Simulation summary

Within r2SCAN+rVV10, the (111) surface of Ti-Tc-Os compound Ti2TcOs (Fm-3m, cubic) is found to have a surface energy γ of 3.43 J/m^2.
Within r2SCAN, the (10-1) surface of Hf3Pd4As4 (Pm) is found to have a surface energy γ of 1.14 J/m^2.
Within r2SCANh, Ag7TlB24O40 (P1, triclinic) is found to have a magnetic moment of 0.00 μ_B/atom.
Ta5W3 (Im-3m) (no spin) was studied in r2SCAN+rVV10, where its E_f equals -0.06 eV per atom.
Within r2SCAN+rVV10, gadolinium vanadium oxide (GdV2O4) (Pnma, orthorhombic) is found to have a cell volume per atom of 10.8 Å^3/atom.
Within r2SCAN+rVV10, hafnium titanium nitride (HfTi4N4) (Cm, monoclinic) is found to have a magnetic moment of 0.00 μ_B/atom.
The (110) surface of vanadium ruthenium phosphide (VRuP2) (Pmc2_1, orthorhombic) was studied in RPBE, where its RPBE-calculated hydrogen adsorption energy ΔE_H* equals -0.342 eV.
Within r2SCAN+rVV10, the (10-1) surface of realgar (As4S4) (P21/c) is found to have a surface energy γ of 0.19 J/m^2.